* tetragonal barium copper antimonide (BaCu2Sb2) (No. 129): r²SCAN ρ(300 K) 18.0 μΩ·cm
* monoclinic LaSbF8 (No. 11), holes: r²SCAN with spin–orbit coupling (remark: The holes are so heavy that they may hop rather than move in bands, which the calculation assumes) Seebeck coefficient (1e+18 cm⁻³ doping, 600 K) 833 uV/K, Seebeck coefficient (1e+19 cm⁻³ doping, 600 K) 634 uV/K, Seebeck coefficient (1e+20 cm⁻³ doping, 600 K) 436 uV/K, Seebeck coefficient (1e+21 cm⁻³ doping, 600 K) 235 uV/K
* ScGeF7 (P21/m), holes: HSE06 with spin–orbit coupling (remark: The holes are so heavy that they may hop rather than move in bands, which the calculation assumes) highest power factor normalised by the relaxation time at 300 K 9.4 ×10¹⁰ W/(m K² s), highest power factor normalised by the relaxation time at 600 K 18 ×10¹⁰ W/(m K² s), highest power factor normalised by the relaxation time at 900 K 19 ×10¹⁰ W/(m K² s)
* orthorhombic GeB4O7 (No. 31), holes: r²SCAN with spin–orbit coupling Seebeck coefficient (1e+18 cm⁻³ doping, 600 K) 708 uV/K, Seebeck coefficient (1e+19 cm⁻³ doping, 600 K) 510 uV/K, Seebeck coefficient (1e+20 cm⁻³ doping, 600 K) 318 uV/K, Seebeck coefficient (1e+21 cm⁻³ doping, 600 K) 159 uV/K